We ran revPBE on B1 GeC and found that its DOS within ~0.2 eV of EF is 0.397 states/eV per atom and its ⟨vF⟩ is 6.973 10⁵ m/s.
We ran WC on PdAuSn₈ [C222] (+3% (100) biaxial strain, out-of-plane dimension fixed) (remark: doubtful) and found that its DOS within ~0.2 eV of EF is 0.445 states/eV per atom.
We ran PBEsol on AuAg2PdIn [R3m] (-1.2% biaxial strain in the (0001) plane) and found that its DOS within ~0.2 eV of EF is 0.308 states/eV per atom, its strain energy per atom is 2.098 meV atom⁻¹ and its mean in-plane stress σ∥ (positive = tensile) is -1.831 GPa.
When Zr₂AlN [P6₃/mmc] (under biaxial strain of +0.8% in the (0001) plane) is calculated with PBE, the DOS within ~0.2 eV of EF is 0.383 states/eV per atom, the strain energy per atom is 1.781 meV atom⁻¹ and the mean in-plane stress σ∥ (positive = tensile) is 2.168 GPa.
When TaWRh₃Cu [R3m] is calculated with r2SCAN, the DOS within ~0.2 eV of EF is 1.012 states/eV per atom.
When La₂FeScO₆ [R-3] (+1.5% strain applied along the [0001] axis) is calculated with PBE (remark: doubtful: the run may have ended in a false, metastable or unconverged electronic or spin state), the DOS within ~0.2 eV of EF is 0.561 states/eV per atom, the spin polarization near EF is -100 %, the maximum atom-resolved spin moment is 0.926 Bohr magnetons, the strain energy per atom is 1.465 meV atom⁻¹ and the uniaxial normal stress (compression negative) is 2.690 GPa.
We ran LDA on YIn₃N₄ [Pm-3m] (remark: doubtful) and found that its DOS within ~0.2 eV of EF is 0.018 states/eV per atom.
We ran optB88-vdW on NbSSe [P6₃mc] and found that its DOS within ~0.2 eV of EF is 0.967 states/eV per atom.
We ran rSCAN on RuAs [P6₃/mmc] and found that its DOS within ~0.2 eV of EF is 0.665 states/eV per atom and its ⟨vF⟩ is 4.779 10⁵ m/s.
We ran LAK on hcp Mg and found that its DOS within ~0.2 eV of EF is 0.334 states/eV per atom.
We ran LAK on rock-salt ScS and found that its DOS within ~0.2 eV of EF is 0.536 states/eV per atom and its ⟨vF⟩ is 7.309 10⁵ m/s.
We ran optB88-vdW on CrB-type SrSi [Cmcm] and found that its DOS within ~0.2 eV of EF is 0.361 states/eV per atom, its directionally averaged bare plasma frequency is 2.513 eV and its ρ0λ averaged over transport directions is 36.59 10⁻¹⁶ Ω m².
We ran AM05 on Hf3TiN4 [Pm-3m] (+1.5% uniaxial strain along [111]) and found that its DOS within ~0.2 eV of EF is 0.384 states/eV per atom.
We ran PBE on CaTiAsCl [Pmm2] (remark: doubtful: the run may have ended in a false, metastable or unconverged electronic or spin state) and found that its DOS within ~0.2 eV of EF is 1.067 states/eV per atom, its ⟨vF⟩ is 1.980 10⁵ m/s and its maximum atom-resolved spin moment is 0.000 Bohr magnetons.
When InAlO₃ [Pm-3m] is calculated with PBE, the DOS within ~0.2 eV of EF is 0.224 states/eV per atom.
We ran PBE on BaAl2PbO6 [P4/mmm] (at 1.5 GPa) and found that its DOS within ~0.2 eV of EF is 0.465 states/eV per atom.